β-Ga2O3 (C2/m), Mg on Ga's site next to a vacancy of Ga, on the Ga site with 4 O neighbours at a mean 1.84 Å and the Ga site with 6 O neighbours at a mean 2.00 Å, net spin 1 μB at charge +1 and 2 μB at charge 0, in a metastable form at charge +1 and 0 by DD-r2SCAN (remark: the same atoms are lower as another defect; may be a broken-symmetry spin state; one charge is never the lowest (negative U); the pair isn't bound at some charges; the carrier's state changes on the way, so the curve is extrapolated; such barriers missed their lab check, and real ones can be far lower) => Marcus barrier for electron capture in charge state +1 1.05 eV
C(100)-(2×1):H diamond with one H per dimer C, etch step (*C)2(*CH)CH + H2O(g) → (*C)2CH(OH) + *CH2 (H2O breaking the C-C dimer bond), A$_{cell}$ = 1.01 nm² by transition-state theory on RPBE//r2SCAN+rVV10 (remark: r2SCAN+rVV10 missed its lab check on barriers; the saddle may be that of another motion) => log10(r/s⁻¹) for barrier crossing per vacant site from the gas at 1 Torr and 25 °C -57.1, log10(r/s⁻¹) for barrier crossing per vacant site from the gas at 1 Torr and 250 °C -30.8, log10(r/s⁻¹) for barrier crossing per vacant site from the gas at 1 Torr and 600 °C -16.6
bare hexagonal La2O3(0001), ordered monolayer of the sulfonic acid C12H26O3S (R-SO3H → RSO3* + H*, R = dodecyl, H* on a surface anion), 4.99 molecules per nm², 2 per cell by BEEF-vdW on rev-vdW-DF2 geometries (remark: not checked against measurements; includes a rearrangement of the surface) => energy change per molecule on reaction of the gas with the uncoated surface (negative if energy is released) -1.42 eV
amorphous oxide of In and Zn in the atomic ratio 2:1, In atom (bonded to 6 O; to 5 O without the defect; 2.85 Å from the defect) at interstitial H (charge +1; as a hydroxyl; nearest metals In at 2.6 Å, In at 2.6 Å, In at 2.9 Å, In at 3.4 Å and In at 3.5 Å) by LAK on r2SCAN geometries (remark: such values missed their lab check, which had only other elements; a learned potential made the glass) => ¹¹⁵In quadrupole coupling C_Q (eQV_zz/h) -262 MHz
titanium disilicide (TiSi$_{2}$) (Cmcm), free-standing [100] nanowire (d = 1.04 nm), periodic Ti$_{7}$Si$_{14}$ cell of 21 atoms, current parallel to the wire, at 300 K by PBEsol on rescaled r2SCAN geometries (remark: not checked against measurements) => Sharvin conductance 5.80 G₀, G$_{ballistic}$/A 0.539 ×10¹⁵ S/m², ratio of ballistic conductance per cross-sectional area to that of the bulk 1.42, σ/σ$_{bulk}$ (same constant τ) 1.09
Sb on Ti's site in amorphous TiSi, mean over sites by RPBE on r2SCAN geometries (remark: not checked against measurements; a learned potential made the glass; only 2 sites gave a value; sites were chosen for an easy hop of the host's atom) => vacancy exchange barrier with a neighboring Ti vacancy 0.43 eV
diffusion of the pair of substitutional Mg and a vacancy on Al sites along the Σ3 (112)[1-10] symmetric tilt grain boundary in L12 Al3Sc by RPBE (remark: not checked against measurements) => energy of the defect at the boundary minus that of the same defect in bulk Al$_{3}$Sc -0.42 eV
RuTi (Pm-3m), Na on Ru's site, rich limits set by the pure elements or spontaneous vacancies, ignoring other compounds by RPBE on r2SCAN geometries (remark: not checked against measurements) => Na impurity formation energy in the Ru-rich limit, referenced to bulk Na 4.05 eV, Na impurity formation energy in the Ti-rich limit, referenced to bulk Na 2.57 eV
reaction HfNI* + H* → HfN* + HI* on Hf/N-terminated HfN(100) by harmonic transition-state theory on r2SCAN+rVV10//rev-vdW-DF2 (remark: the same calculation in rev-vdW-DF2 missed its lab check on barriers; freeing the products takes more than this barrier; the path's real top is probably higher; only an estimate, as no saddle converged; a reactant or product has no intact minimum) => log10 of the site-normalized forward rate constant in s⁻¹ at unit coverages, 200 °C -18.7, log10 of the site-normalized forward rate constant in s⁻¹ at unit coverages, 300 °C -13.3, log10 of the site-normalized forward rate constant in s⁻¹ at unit coverages, 400 °C -9.5
aluminum nitride (AlN), Ge–N complex (Ge$_\text{Al}$–N$_\text{i}$), charge -1, spin 1/2, about Cs symmetry, nucleus: N with 3 Al at 1.87 to 1.89 Å and 1 Ge at 1.96 Å, 1.96 Å from the atom with the most spin, mean of 2 alike by r2SCAN on HSE06 geometries (remark: this charge is never the stable one) => ¹⁴N nuclear quadrupole coupling constant 1.38 MHz, spin density integrated over the atom's Voronoi cell 0.130 electrons
surface obtained by adsorbing 7.0 HCl per nm² on the bare (001) face of anatase TiO$_{2}$, 1.28 nm² slab cell by r2SCAN+rVV10 (remark: a rebuilt layer, which a real surface needn't reach; the starting surface has a lower form) => q_Ti from Bader analysis before modification, averaged over surface Ti that will bond to 1 added Cl 2.29 e, q_Ti from Bader analysis, averaged over surface Ti with 1 bonded added Cl, after modification 2.31 e, average backbond length to O before the modification for surface Ti bound to 1 of the added Cl (intact backbonds only) 1.929 Å, mean d(Ti–O) of intact back bonds, post-modification, surface Ti with 1 added Cl 1.919 Å
amorphous InGaZnO_x (In/Ga/Zn molar ratio 2/3/1), O atom (bonded to 2 In and 2 Ga; 2.70 Å from the defect) at interstitial H (charge -1; as a hydroxyl; nearest metals Ga at 2.4 Å, Ga at 2.5 Å, In at 2.6 Å, Ga at 2.7 Å and In at 2.9 Å) by LAK on r2SCAN geometries (remark: such values missed their lab check; a learned potential made the glass; it may ionize in a larger cell; metals trap two of the electrons, and in HSE06 such forms are almost never as stable as charge +1; the sign means little, as η is near 1) => ¹⁷O quadrupole coupling C_Q (eQV_zz/h) 2.95 MHz